Simulation summary

a-S38Sb25Ge21Se16 was studied in DFT (r2SCAN) (remark: a learned potential made the glass), where its zero-frequency dielectric constant equals 15.2. amorphous Si60Al24La16 oxynitride with 53% N was studied in DFT (r2SCAN) (remark: a learned potential made the glass), where its zero-frequency dielectric constant equals 11.4. a-SnO2–WO3–In2O3 (78.9 mol% SnO2, 15.8 mol% WO3, 5.3 mol% In2O3) was studied in DFT (r2SCAN) (remark: a learned potential made the glass), where its zero-frequency dielectric constant equals 15.4. a-Se63Ge37 was studied in r2SCAN with HSE06's shift (remark: a learned potential made the glass), where its real part of the refractive index at 1550 nm equals 2.661.